Calculated properties

With DFT (r2SCAN), we obtain for an Ag4Al(10-11) slab in R-3m (7.5 Å thick film) a N(E) within ~0.2 eV of EF of 0.232 states/eV per atom.

Calculations on the (100) surface of VSnO4 in Cmmm (9.7 Å film) with DFT-PBEsol yield a N(E) within ~0.2 eV of EF of 0.221 states/eV per atom, a spin polarisation near the Fermi level of 99.96 % and a largest single-site spin moment (m_max) of 0.816 μ_B.

With PBE+D2, we obtain for a freestanding sheet of ZrSeTe in P-3m1 (thickness of 2 layers) a N(E) within ~0.2 eV of EF of 0.243 states/eV per atom.

With DFT-PBEsol, we obtain for the (110) surface of bcc Fe in Im-3m (10.0 Å film) a N(E) within ~0.2 eV of EF of 1.188 states/eV per atom, a spin polarisation near the Fermi level of 10.55 % and a largest single-site spin moment (m_max) of 2.589 μ_B.

Calculations on a CrFeTe2(11-20) slab in P-3m1 (4.0 Å thick film) with DFT-PBEsol yield a N(E) within ~0.2 eV of EF of 1.318 states/eV per atom, a spin polarisation near the Fermi level of -29.40 % and a largest single-site spin moment (m_max) of 2.788 μ_B.

Calculations on CeGa2Al2 in I4/mmm with DFT-PBEsol (remark: doubtful) yield a N(E) within ~0.2 eV of EF of 1.406 states/eV per atom and a spin polarisation near the Fermi level of 59.01 %.

With DFT (r2SCAN), we obtain for a freestanding sheet of GeIn2Te4 in R-3m (thickness of 2 layers) a N(E) within ~0.2 eV of EF of 0.185 states/eV per atom.

With DFT-PBE, we obtain for a (010)-oriented film of ordered Sn0.5Ge0.5O2 (slab thickness of about 7 Å, indexed in the ordered cell, O atoms nearest the surface replaced with Se) a N(E) within ~0.2 eV of EF of 0.237 states/eV per atom.

Calculations on the (11-20) surface of SnC in P3m1 (5.4 Å film) with DFT (LDA) yield a N(E) within ~0.2 eV of EF of 0.454 states/eV per atom.

With DFT (r2SCAN), we obtain for the (001) surface of CsSeO4 in I41/amd (14.6 Å film) a N(E) within ~0.2 eV of EF of 1.371 states/eV per atom.

Calculations on a NbMoN2(11-20) slab in P3m1 (4.4 Å thick film) with DFT-PBE yield a N(E) within ~0.2 eV of EF of 0.637 states/eV per atom.

Calculations on a (111) film of Sc3Al (about 10 Å thick, with Ni for the outermost Sc) with DFT-PBEsol yield a N(E) within ~0.2 eV of EF of 0.820 states/eV per atom.

Calculations on a (010)-oriented film of HfVO4 (film thickness ca. 13 Å, Miller indices {110} referred to the underlying tetragonal lattice) with DFT-PBEsol yield a N(E) within ~0.2 eV of EF of 0.513 states/eV per atom, a spin polarisation near the Fermi level of 100 % and a largest single-site spin moment (m_max) of 0.866 μ_B.

Calculations on a (111)-oriented film of NbZn3 (thickness: approx. 9 Å) with DFT-PBEsol yield a N(E) within ~0.2 eV of EF of 0.695 states/eV per atom.

With DFT (r2SCAN), we obtain for a GaAl5(100) slab in C2/m (6.0 Å thick film) (remark: doubtful: the k-mesh, or the interpolation on it, may be too coarse) a N(E) within ~0.2 eV of EF of 0.406 states/eV per atom.

With revPBE, we obtain for a Cu3Au-type TiZn3(111) slab (8.9 Å thick film) a N(E) within ~0.2 eV of EF of 0.905 states/eV per atom.

Calculations on the (001) surface of CrB-type NbB in Cmcm (6.3 Å film) with DFT-PBEsol yield a N(E) within ~0.2 eV of EF of 0.346 states/eV per atom.

Calculations on Pd3Zn in P63/mmc with DFT-PBE yield a N(E) within ~0.2 eV of EF of 1.067 states/eV per atom.

Calculations on SnSi in Pmma with DFT-PBE yield a N(E) within ~0.2 eV of EF of 0.130 states/eV per atom.

Calculations on InAg3 in I4/mmm with DFT-PBE yield a N(E) within ~0.2 eV of EF of 0.311 states/eV per atom and an average electron speed at the Fermi level of 11.55 10⁵ m/s.

Calculations on a Zr2Ag(001) slab in I4/mmm (11.9 Å thick film) with PW91 yield a N(E) within ~0.2 eV of EF of 1.335 states/eV per atom.

With DFT-PBEsol, we obtain for a (001)-oriented film of nickel hydride (NiH) (thickness: approx. 11 Å) (remark: doubtful) a N(E) within ~0.2 eV of EF of 0.479 states/eV per atom.

With DFT-PBE, we obtain for a face-centered cubic cobalt(111) slab (14.2 Å thick film) a N(E) within ~0.2 eV of EF of 1.110 states/eV per atom, a spin polarisation near the Fermi level of -72.74 % and a largest single-site spin moment (m_max) of 1.727 μ_B.

Calculations on ordered NiGe0.5Si0.5 in P2_1 with DFT-PBE yield a N(E) within ~0.2 eV of EF of 0.358 states/eV per atom.

Calculations on a (001)-oriented film of silver (Ag) (thickness: approx. 8 Å) with DFT (LDA) yield a N(E) within ~0.2 eV of EF of 0.273 states/eV per atom.

Calculations on tantalum nitride (TaN) in P-62m with RPBE (remark: doubtful) yield a N(E) within ~0.2 eV of EF of 0.093 states/eV per atom.

Calculations on a freestanding sheet of SnCuO2 in P4mm (1-layer) with DFT (LDA) (remark: doubtful) yield a N(E) within ~0.2 eV of EF of 0.264 states/eV per atom.

Calculations on a Sn3PtTe8(10-10) slab in P-3m1 (11.1 Å thick film) with DFT-PBEsol yield a N(E) within ~0.2 eV of EF of 0.627 states/eV per atom.

Calculations on a CaF2-type nickel disilicide(111) slab (18.7 Å thick film) with DFT-PBEsol yield a N(E) within ~0.2 eV of EF of 0.309 states/eV per atom.

With DFT-PBE, we obtain for a (110) film of MoCoSi (about 8 Å thick (on the ordered crystal's own axes), with Ir for the outermost Co) (remark: doubtful) a N(E) within ~0.2 eV of EF of 0.318 states/eV per atom.

Calculations on a Co2NiSi6(100) slab in I4/mmm (7.5 Å thick film) with DFT-PBEsol yield a N(E) within ~0.2 eV of EF of 0.535 states/eV per atom.

With DFT-PBE, we obtain for the (010) surface of orthorhombic PtSi in Pnma (3.6 Å film) a N(E) within ~0.2 eV of EF of 0.599 states/eV per atom.